Simulation summary

r2SCAN with spin–orbit coupling predicts that RhTaO4 (space group P2/c) has a spin splitting ΔE_VB of 0.00 meV, a valence-band spin-splitting coefficient α of 0.00 eV Å, a conduction-band spin splitting Δ_c of 0.00 meV and a spin-splitting parameter α of the conduction band of 0.00 eV Å. r2SCAN with spin–orbit coupling gives C7H19Cl2N3OPtS (space group Cc) a spin splitting ΔE_VB of 7 meV, a conduction-band spin splitting Δ_c of 9 meV and a spin-splitting parameter α of the conduction band of 0.19 eV Å. r2SCAN with spin–orbit coupling predicts that potassium tetraselenoantimonate (space group R3c) has a spin splitting ΔE_VB of 7 meV, a valence-band spin-splitting coefficient α of 0.13 eV Å and a conduction-band spin splitting Δ_c of 0.00 meV. r2SCAN with spin–orbit coupling gives Fr2Zn3F8 (space group C2/m) a spin splitting ΔE_VB of 0.00 meV, a valence-band spin-splitting coefficient α of 0.00 eV Å, a conduction-band spin splitting Δ_c of 0.00 meV and a spin-splitting parameter α of the conduction band of 0.00 eV Å. r2SCAN with spin–orbit coupling gives C3H7N3O5 (space group C2/c) a spin splitting ΔE_VB of 0.00 meV, a valence-band spin-splitting coefficient α of 0.00 eV Å, a conduction-band spin splitting Δ_c of 0.00 meV and a spin-splitting parameter α of the conduction band of 0.00 eV Å. r2SCAN with spin–orbit coupling predicts that Al5O7(OH) (space group P63mc) has a spin splitting ΔE_VB of 0.00 meV and a conduction-band spin splitting Δ_c of 0.00 meV. r2SCAN with spin–orbit coupling gives C12H12N4O2S (space group P-1) a spin splitting ΔE_VB of 0.00 meV, a valence-band spin-splitting coefficient α of 0.00 eV Å, a conduction-band spin splitting Δ_c of 0.00 meV and a spin-splitting parameter α of the conduction band of 0.00 eV Å. r2SCAN with spin–orbit coupling predicts that CsLaIn2Br6 (space group R3) has a spin splitting ΔE_VB of 18 meV, a valence-band spin-splitting coefficient α of 0.12 eV Å and a conduction-band spin splitting Δ_c of 27 meV. r2SCAN with spin–orbit coupling predicts that Fr4CdAs2 (space group R-3m) has a spin splitting ΔE_VB of 0.00 meV, a valence-band spin-splitting coefficient α of 0.00 eV Å, a conduction-band spin splitting Δ_c of 0.00 meV and a spin-splitting parameter α of the conduction band of 0.00 eV Å. r2SCAN with spin–orbit coupling gives KLiYF5 (space group P21/c) a spin splitting ΔE_VB of 0.00 meV, a valence-band spin-splitting coefficient α of 0.00 eV Å, a conduction-band spin splitting Δ_c of 0.00 meV and a spin-splitting parameter α of the conduction band of 0.00 eV Å. r2SCAN with spin–orbit coupling predicts that NaSrAuSe2 (space group P2/c) has a spin splitting ΔE_VB of 0.00 meV, a valence-band spin-splitting coefficient α of 0.00 eV Å, a conduction-band spin splitting Δ_c of 0.00 meV and a spin-splitting parameter α of the conduction band of 0.00 eV Å. r2SCAN with spin–orbit coupling predicts that Na2Li2SeS (space group P4mm) has a spin splitting ΔE_VB of 0.00 meV and a conduction-band spin splitting Δ_c of 0.00 meV.